First-principles data

4H-SiC (P63mc), F on C's site, 4H polytype, hexagonal (h) C site, charge +1, F relaxed off the site
functional: HSE06
remark: from a small supercell, whose images affect the defect strongly
on-site force constant of F (softest direction): 2.2 eV/Å²
on-site force constant of F (intermediate direction): 8.4 eV/Å²
on-site force constant of F (stiffest direction): 11.3 eV/Å²

InAs, fluorine atom occupying an arsenic lattice site (F<sub>As</sub>), net charge +2, off-centre F in the optimised geometry
functional: PBEsol
remark: the host's gap nearly or wholly closes in this functional; rough, as a distortion around the defect is nearly unstable
on-site force constant of F (softest direction): 1.0 eV/Å²
on-site force constant of F (intermediate direction): 2.4 eV/Å²
on-site force constant of F (stiffest direction): 6.1 eV/Å²

baddeleyite-type HfO<sub>2</sub>, fluorine atom occupying an oxygen lattice site (F<sub>O</sub>), threefold-coordinated O site, -1 charge state
functional: r2SCAN
remark: sensitive to a small gap between the defect's levels
on-site force constant of F (softest direction): 3.4 eV/Å²
on-site force constant of F (intermediate direction): 8.5 eV/Å²
on-site force constant of F (stiffest direction): 16.8 eV/Å²

cubic diamond (C), substitutional fluorine dopant (F<sub>C</sub>), charge state q = 0, spin S = 1/2
functional: PBEsol
remark: its small supercell probably lowers the symmetry; from a small supercell, whose images affect the defect strongly
on-site force constant of F (softest direction): 8.8 eV/Å²
on-site force constant of F (intermediate direction): 10.9 eV/Å²
on-site force constant of F (stiffest direction): 27.4 eV/Å²